First-principles data

Compound	Symmetry	Theory	Remark	Result
CaB2ZrO6	R-3c, no. 167	hybrid DFT (HSE06)	-	energy of formation -3.04 eV per atom
AlNb4	C2/m, no. 12	HSEsol	-	density of states within about 0.2 eV of the Fermi level 0.804 states/eV per atom
SrCoCu2O4	P4/mmm, no. 123	SevenNet-l3i5 (machine-learned potential)	doubtful: the cell and its end members may not have kept one structure	energy of mixing from SrCu3O4 and SrCo3O4 in the P4/mmm structure -43.14 meV/atom
Zr3Si4C7	R3m, no. 160	hybrid DFT (HSE06)	-	lowest optical phonon at the zone centre (negative if imaginary) -46.38 cm⁻¹